First-principles data

Q: What does r2SCAN give for Cl bound to the Ti vacancy in TiRu in Pm-3m, no. 221 (Cl adjacent to 8 Ru and 5 Ti, including the cost of creating the Ti vacancy, relative to gas-phase Cl2 and pure titanium) (remark: not checked against measurements)?
A: The energy of solution ΔE_sol (ZPE not included) is 4.71 eV and the ZPE-corrected solution energy is 4.73 eV.

Q: What does PBEsol give for a Mn substitutional on Zn (Mn_{Zn}) in B4 ZnO (charge state 0, 5 unpaired spins)?
A: The on-site force constant of Mn along the softest direction is 9.2 eV/Å², the intermediate principal value of the onsite force-constant tensor Φ_ii of the manganese atom is 9.7 eV/Å² and the on-site force constant of Mn along the stiffest direction is 9.7 eV/Å².

Q: What does PBEsol ΔSCF on r²SCAN geometries give for a defect pair of a Mg substitutional on Ga and a N substitutional on O (Mg_{Ga}–N_{O}) in monoclinic Ga2O3 (charge 0, on the O site with 3 Ga at 1.84 to 1.94 Å and the Ga site with 6 O at 1.94 to 2.07 Å, atom: N with 1 O at 1.57 Å, 2 Ga at 1.93 Å and 1 Mg at 2.12 Å, part of the defect) (remark: such values missed their lab check)?
A: The N 1s core-level binding energy shift relative to substitutional N on the O site in charge state -1 is 3.01 eV.

Task: estimate the r²SCAN with semicore states result for an O atom (bonded to 4 Zn at 1.89 to 2.03 Å) in amorphous oxide of Ga and Zn in the atomic ratio 1:1 (defect-free quenched configuration #3) (remark: such values missed their lab check; a learned potential made the glass).
Answer: C_Q(¹⁷O) -1.42 MHz

Task: estimate the r²SCAN+rVV10 result for the band of the rock of CH3 bonded to Si (the highest in wavenumber of 3 such; 3 modes per cell) at the reacting site before the step O-SiMe3* + Si2Cl6 → O-Si(SiCl3)Cl2* + SiMe3Cl (earlier: SiMe3(NMe2) binds at O-H and loses NMe2 as HNMe2; SiCl3 = trichlorosilyl) on hydroxylated α-cristobalite SiO2(101) (single silanols, 4.9 OH/nm²) (slab model with a cell area of 1.6 nm²) (remark: such values missed their lab check in r2SCAN+rVV10).
Answer: mean harmonic wavenumber weighted by IR intensity 856 cm^-1 and harmonic wavenumber with deuterium substituted for hydrogen 751 cm^-1

Q: What does r2SCAN give for a silicon vacancy close to the Si(001)/Si2N2O interface (depth 5.0 Å in Si (interface 2), site coordinated by 4 Si) (remark: one site in one model; one charge is only metastable; a nearby site is lower; a lower state of another sort isn't counted; the carrier is trapped on other atoms nearby; the same calculation in HSE06 missed its lab check)?
A: The Fermi energy relative to the Si VBM at which charge states -1 and -2 are equally stable is 1.16 eV.

Q: What does PBEsol on rescaled r²SCAN geometries give for a free-standing 1.7 nm thick (110) film of AuAl2 in Fm-3m (8 atomic layers) (remark: not checked against measurements)?
A: The E − E_bulk per atom at 0 K is 0.177 eV/atom and the (E − E_bulk)/A at 0 K (A the nominal surface area) is 1.34 J/m².

Q: What does transition-state theory with Eckart tunneling on PW6B95-D3(BJ)//ωB97X-D3(BJ) give for the homogeneous gas reaction in which NbI5 and SiH(CH3)3 swap ligands to yield NbHI4 and SiI(CH3)3 (remark: not checked against measurements)?
A: The log₁₀ of the rate coefficient in cm³ molecule⁻¹ s⁻¹ at 100 °C in the high-pressure limit is -19.8, the log₁₀ of the rate coefficient in cm³ molecule⁻¹ s⁻¹ at 200 °C in the high-pressure limit is -18.9, the log₁₀ of the rate coefficient in cm³ molecule⁻¹ s⁻¹ at 300 °C in the high-pressure limit is -18.3 and the log₁₀ of the rate coefficient in cm³ molecule⁻¹ s⁻¹ at 400 °C in the high-pressure limit is -17.9.

Task: estimate the ωB97M-V/C-PCM//B3LYP-D4 result for the silicon nitride wet-etch step in which H2O cleaves the Si-N bond of the model cluster Si(OH)3-NHSiH3 in aqueous solution (without additional explicit water molecules, etchant 1 mol L⁻¹, associative route other than the lowest path found) (remark: this method missed its lab check; ωB97M-V's Si-N barriers are far below those from measured etch rates).
Answer: maximum Gibbs energy rise from the reactants or any minimum to a later transition state at 25 °C 135.0 kJ mol⁻¹

Task: estimate the r2SCAN result for P on Si's site with added H near the interface of SiO2 on Si0.75Ge0.25(001) strained to Si (3.5 Å from interface 1 on the Si0.75Ge0.25 side) (remark: one site in one model; not checked against measurements).
Answer: H binding energy at fixed charge state q = +1 (free-atom reference, positive = bound) 0.99 eV

Task: estimate the PBEsol result for perovskite CaTiO3 with 1 Cd for Ca in 8 formula units (stress-free, space group Pm, pseudocubic axes a ≤ b ≤ c, single domain at 0 K and fixed strain) (remark: the same calculation in r2SCAN+rVV10 missed its lab check; the perovskite cell's tilts and polarity may come from its cation order; the cell is polar, so this may be a frozen ferroelectric's response; r2SCAN+rVV10 overestimates undoped CaTiO3's permittivity).
Answer: ε_r along a between E = −1 and +1 MV/cm 165, induced polarization along the a axis at E = 1 MV/cm 14.51 μC/cm² and a-axis stored energy density U at 1 MV/cm 6.01 J/cm³

Task: estimate the PBE0-D3(BJ)/SMD//B3LYP-D4 result for the aqueous cleavage of the Si-Ge bond of SiH-Ge at a corner of a ten-atom cage cut from silicon and capped with H, as on a (111) face, with Si elsewhere (a cluster model of SiGe) by F⁻ (3 further explicit waters, etchant at 1 mol/L, associative path) (remark: this method missed its lab check).
Answer: Gibbs free energy change from the separated reactants to the product complex at 25 °C 37.0 kJ mol⁻¹